With EAM (force field), we obtain for Ag5Pt3 (Cmmm, no. 65) an incompressibility of 146 GPa.
With PBEsol+DMFT, we obtain for Co8Ge4Li3Zn (I4/mmm, no. 139) a max. long-lived d moment (PM state) of 0.145 μB, a largest instantaneous d-electron local moment of 1.362 μB and an effective mass enhancement of 1.471.
With v2-sregTM, we obtain for Y2ZrIr3 (P4/mmm) (+2% biaxial strain in the (001) plane, other dimensions held) (remark: doubtful) a density of states within about 0.2 eV of the Fermi energy of 0.580 states/eV per atom.
Calculations on Ti2Pt3S4Se6 (P3m1) (at 8 GPa) with rev-vdW-DF2 yield a density of states within about 0.4 eV of the Fermi energy of 0.399 states/eV per atom.
Calculations on S4SbSc3Te2 (Cm, no. 8) with HSE06 yield a calculated E_g of 2.74 eV.
Calculations on Al2C2CrNb3 (P3m1, no. 156) with PBEsol yield a density of states within about 0.2 eV of the Fermi energy of 0.437 states/eV per atom, a Voigt–Reuss–Hill shear modulus of 122.2 GPa, a Young's modulus (Voigt–Reuss–Hill average) of 301.1 GPa, a c11 of 335.8 GPa, a c12 of 98.84 GPa and a c13 of 127.6 GPa.
With SevenNet-0 (machine-learned potential), we obtain for B2CaSe6Y (R-3, no. 148) a ΔH_f of -0.86 eV atom⁻¹.
Calculations on Ba2HfO8Pb4 (I4/mmm, no. 139) with SevenNet-l3i5 (machine-learned potential) yield a ΔH_f of -1.87 eV atom⁻¹.
Calculations on epsilon-cobalt metal (P4132, no. 213) ((001) in-plane biaxial strain of -3.6%) with PBEsol yield a volumetric mass density of 9.546 g/cc, a mean nearest-neighbour (NN) spacing of 2.284 Å, a shortest center-to-vertex distance in the Co coordination polyhedron of 2.216 Å, a maximum distance from Co to its first-shell neighbors of 2.637 Å and a strain along the (001) plane normal of 4.068 %. When unstrained Co (α, hcp, P63/mmc) is measured, the density is 8.9 g/cm³ (293 K).
Calculations on O15SrV10 (Cmce, no. 64) with PBEsol+SOC yield a net magnetization of 0.23 μ_B/atom.
With TASK, we obtain for SrHfSn2O6 (F-43m) (remark: doubtful) a conduction-band effective mass of 0.39 m_0.
With r2SCAN-L, we obtain for Al2Fe2Y (I4/mmm, no. 139) (FM ordering) a density of states within about 0.4 eV of the Fermi energy of 0.896 states/eV per atom, a spin polarisation near the Fermi level of -23.83 % and a maximum spin magnetic moment on a single atom of 1.378 μB.
With GLLB-SC, we obtain for Be2SSe (I-42d) (-3% biaxial strain in the (100) plane) (remark: doubtful) a conduction-band effective mass of 0.36 m_0.
With HSE06, we obtain for ordered In0.6Ga0.4P0.8As0.2 (I-4m2, no. 119) a calculated direct band gap of 1.426 eV.
With LDA, we obtain for CoGa5U (P4/mmm, no. 123) a net magnetization of 0.00 μ_B/atom.
With r2SCAN, we obtain for GeNZr3 (Cmcm, no. 63) an atomic volume of 16.9 Å³/atom.
Calculations on Nb3Cu (Pm-3n) with PBEsol yield an incompressibility of 184 GPa.
Calculations on OsPd6Zn (P4/mmm, no. 123) with r2SCAN yield a density of states within about 0.2 eV of the Fermi energy of 0.896 states/eV per atom.
Calculations on AuF6I (Fm-3m, no. 225) with WC (remark: doubtful: it includes the strain energy of another functional's geometry) yield a ΔH_f of -1.21 eV atom⁻¹.
Calculations on BiCa2LaO6 (R-3, no. 148) with r2SCAN (remark: without LO-TO splitting) yield an ω_max(Γ) of 620 cm-1.
Calculations on BiS4Sb (P1, no. 1) (50% unlike-species pairs, P1 ordering) with rev-vdW-DF2 yield an atomic volume of 23.6 Å³/atom.
With r2SCAN, we obtain for Mg3Cd2Zn3O8 (Cm) a lattice constant a of 22.39 Å, a unit-cell parameter b of 3.323 Å, a c lattice constant of 5.744 Å, a volumetric mass density of 5.001 g/cc, a mean nearest-neighbour (NN) spacing of 1.991 Å and a β (conventional cell) of 104.9 degrees.
Calculations on carbon dioxide-III (Cmce, no. 64) ((010) in-plane biaxial strain of +2.25%) with DD-RSH-CAM yield a calculated E_g of 12.49 eV.
With r2SCAN, we obtain for Ni7PdSi8 (Cm, no. 8) a density of states within about 0.4 eV of the Fermi energy of 0.273 states/eV per atom.
With PBEsol, we obtain for BiLa4Mg4O2P3 (Amm2, no. 38) a ΔH_f of -1.47 eV atom⁻¹.
With WC, we obtain for GaO3Y (Pm-3m, no. 221) an atomic volume of 11.2 Å³/atom.
Calculations on AsBaBiO6 (P312, no. 149) with r2SCAN yield a c33 of 111.7 GPa, a c44 of 34.76 GPa, a ν_VRH of 0.315, a longitudinal wave speed c_L in a polycrystal of 4.916 km/s, a polycrystalline transverse sound velocity of 2.555 km/s and a Θ_D (elastic) of 341.2 K.
Calculations on AgCo4Ti5 (P4/mmm, no. 123) with EAM (force field) (remark: doubtful: it relaxed to a cell whose proportions differ from the given one's by over 8%) yield an incompressibility of 129 GPa.
Calculations on Ag3Cu4 (I4/mmm, no. 139) with PBEsol yield an atomic volume of 13.6 Å³/atom.
Calculations on As2CK2 (I4/mmm, no. 139) with SCAN0 yield a calculated E_g of 2.69 eV.
Calculations on BiNaO6RuSb (R3, no. 146) (+2.4% (0001) biaxial strain, out-of-plane dimension fixed) with PBEsol yield a net magnetization of 0.10 μ_B/atom.
With r2SCAN, we obtain for Ni3Ti (Pmmn, no. 59) (at 10 GPa) (remark: doubtful: the average over energy may be far from the value at the Fermi level itself, and can even change the other way) a density of states within about 0.2 eV of the Fermi energy of 0.431 states/eV per atom.